A defect pair of antisite Si on the C sublattice and substitutional vanadium on the Si site in 4H-SiC (4H polytype, charge 0, spin 1/2, on the quasi-cubic site of C and the quasi-cubic site of Si, about C1 symmetry, nucleus: C with 3 Si at 1.85 to 1.86 Å and 1 V at 1.97 Å, 1.97 Å from the atom with the most spin) was studied in r²SCAN on HSE06 geometries (remark: in a test radical the isotropic part was over 25% off the all-electron value), where its ¹³C isotropic hyperfine parameter a_iso equals -10.6 MHz and its b(¹³C) (where A∥ = a + 2b) equals 2.50 MHz.
Within DD-PBE0 on HSE06 geometries, the Mg–S complex (Mg_{C}–S_{C}) in cubic diamond (C) (charge +1, spin 1/2, about C3v symmetry, nucleus: C with 4 C at 1.51 to 1.55 Å, 2.31 Å from the atom with the most spin, mean of 6 alike) is found to have a ¹³C isotropic hyperfine parameter a_iso of 7.97 MHz, a b(¹³C) (where A∥ = a + 2b) of 1.37 MHz and a site spin magnetisation (Voronoi-cell integration) of 0.010 electrons.